monoclinic hafnium dioxide [P2₁/c], (Liᵢ–Ti(Hf)) defect complex, charge 0, spin 1/2, about C1 symmetry, nucleus: Ti with 7 O at 2.02 to 2.41 Å and 1 Li at 2.31 Å, part of the defect and with the most spin; PBEsol on HSE06 geometries; net spin on the atom (in its Voronoi cell): 0.805 electrons